Compound	Space group	System	Theory	Remark	Average displacement of first-nearest-neighbor atoms away from the defect site [Å]	Maximum atomic displacement in the host lattice [Å]
LaYNb2O8	C2	neutral Y-on-Nb antisite (site 1 of 2), 24-atom cell	DFT (PBEsol)	-	0.274	0.331
WAlBi	I4mm, #107	neutral Bi antisite on the W site (Bi(W)), 27-atom cell	DFT (PBE)	-	0.078	0.135
NiO	R-3m	neutral O vacancy, 28-atom cell	DFT (PBE)	-	-0.114	0.120
Ga₄Al₃As₇	Cm, #8	neutral missing Ga atom (v(Ga)) (site 3 of 4), 42-atom cell	DFT (PBEsol)	-	-0.261	0.305
HfZr₂TiSi₄	Pm, #6	neutral missing Ti atom (v(Ti)), 32-atom cell	r2SCAN meta-GGA	-	-0.025	0.063
MgCd₂Zn₂Te₅	Cm, #8	neutral missing Te atom (v(Te)) (next to 1 Mg and 3 Zn), 30-atom cell	DFT (PBEsol)	-	-0.302	0.965
Sc₄In₃N₇	Cm, #8	neutral Sc antisite on the In site (Sc(In)) (site 3 of 3), 42-atom cell	DFT (PBEsol)	-	-0.042	0.067
Si₃Ge₃N₈	R3, #146	neutral missing N atom (v(N)) (next to 2 Ge and 1 Si), 28-atom cell	DFT (PBEsol)	-	-0.101	0.282
L12 TiZn3	Pm-3m	neutral Ti vacancy, 32-atom cell	DFT (PBEsol)	-	-0.055	0.055
MgCd2ZnTe4	I-4	neutral Mg vacancy, 32-atom cell	DFT (PBE)	-	-0.190	0.190
Ga₂AlAs₃	Imm2, #44	neutral Ga antisite on the Al site (Ga(Al)), 30-atom cell	DFT (PBEsol)	-	0.005	0.005
Ge₂SiN₄	Imma, #74	neutral missing N atom (v(N)) (next to 2 Ge and 2 Si), 28-atom cell	DFT (PBEsol)	-	0.009	0.135
HfNbCN	R3m	neutral C-on-N antisite, 28-atom cell	DFT (PBEsol)	-	-0.025	0.039
Zn4SO3	P-43m	neutral O vacancy, 32-atom cell	DFT (PBE)	-	-0.065	0.136
Zn2SeTe	P3m1	neutral Se-on-Zn antisite (next to 1 Se and 3 Te), 36-atom cell	DFT (PBE)	-	0.148	0.363
WC-type TaN	-	neutral missing Ta atom (v(Ta)), 36-atom cell	r2SCAN meta-GGA	-	0.100	0.156
alpha-Bi₂SeO₅	-	neutral missing O atom (v(O)) (site 5 of 6), 32-atom cell	r²SCAN+D3(BJ)	-	-0.190	0.314
Pb₂GeS₄	P2₁/c, #14	neutral missing Ge atom (v(Ge)), 28-atom cell	DFT (PBEsol)	-	-0.437	1.619
MoSeTe	P-6m2, #187	neutral missing Mo atom (v(Mo)) (next to 6 Se), 24-atom cell	rev-vdW-DF2	-	0.018	0.044
schafarzikite-type NiSb₂O₄	-	neutral missing O atom (v(O)) (next to 2 Ni and 1 Sb), 28-atom cell	DFT (PBEsol)	not the ground state	-0.183	0.407
RhIrO4	Cmmm	neutral O vacancy (next to 2 Ir and 1 Rh), 24-atom cell	DFT (PBE)	-	-0.108	0.168
HfZrCN	R3m, #160	neutral missing Zr atom (v(Zr)), 28-atom cell	DFT (PBEsol)	-	0.105	0.123
GeSn₃O₈	P2/m, #10	neutral missing Sn atom (v(Sn)) (site 1 of 2), 48-atom cell	DFT (PBEsol)	-	0.038	0.084
SbOBr	P4/nmm, #129	neutral missing Br atom (v(Br)), 24-atom cell	PBE+D3(BJ)	-	0.008	0.048